Calculated properties

compound & system & theory & remark & result \\
\hline
one Se atom on free-standing graphene with a divacancy whose 4 rim atoms are replaced by O & at the penetration transition state & r2SCAN+rVV10 & bonds of the sheet break open & perpendicular distance to the sheet mid-plane 0.24 Å; partial charge on Se (Bader) 0.39 e; magnetic moment in the PAW sphere of Se 0.00 Bohr magnetons; minimum Se(guest)–C(sheet) distance 1.81 Å; maximum displacement magnitude u_max among sheet atoms 2.90 Å; membrane deformation energy 5.00 eV \\
Cs/1H-NbS2 free-standing monolayer with one S2 double vacancy, both S atoms of a column removed (one Cs atom) & at its adsorption site & rev-vdW-DF2 & the same calculation in r2SCAN+rVV10 missed its lab check & perpendicular distance from the mid-plane of the sheet 3.66 Å \\